DFT results

HSE06 predicts that ScMnRh2 [Fm-3m] has a computed electronic band gap of 0.00 eV.

HSE06 gives a thin film exposing the (010) face of Au₆Ag₅Sn (~9 Å slab cut parallel to {11-20} of the hexagonal parent structure, with Cu occupying the outermost Ag sites) a computed electronic band gap of 0.00 eV.

LDA predicts that orthorhombic CaVCrB₆ [Imm2, orthorhombic] has a computed electronic band gap of 0.00 eV.

HLE16 predicts that orthorhombic ZnO [Pnma, orthorhombic] has a computed electronic band gap of 3.08 eV. Measurements on ZnO (hexagonal, P63mc) find a band gap of 3.3 eV.

PBEsol gives the trigonal ordered Rb₀.₅K₁.₅NaAs (112̄0) surface [P3m1, trigonal] (thickness t = 10.6 Å) a computed electronic band gap of 0.21 eV.

HSEsol predicts that the triclinic CdHg₂SeO₆ (100) surface [P1̄, triclinic] (thickness t = 11.9 Å) has a computed electronic band gap of 2.79 eV.

LDA predicts that the monoclinic ordered InP₀.₅Sb₀.₅ (010) surface [Cm, monoclinic] (thickness t = 10.9 Å) has a computed electronic band gap of 0.76 eV.

HISS gives the rhombohedral LuBiO₃ (112̄0) surface [R3c, rhombohedral] (thickness t = 11.8 Å) a computed electronic band gap of 4.20 eV.

r2SCAN+rVV10 predicts that the (100) surface of Cu2ZnAl2 [Pmmn] (4.1 Å film) has a computed electronic band gap of 0.00 eV.

HSE06 predicts that the (010) surface of Sc6Au5Ag [Cmmm] (21.5 Å film) has a computed electronic band gap of 0.00 eV.

HSE06 gives the tetragonal LaIr₂SnSb (100) surface [P4/nmm, tetragonal] (thickness t = 6.6 Å) a computed electronic band gap of 0.00 eV.

M06 predicts that monoclinic ordered MgSe₀.₆S₀.₂Te₀.₂ [Cm, monoclinic] has a computed electronic band gap of 3.12 eV.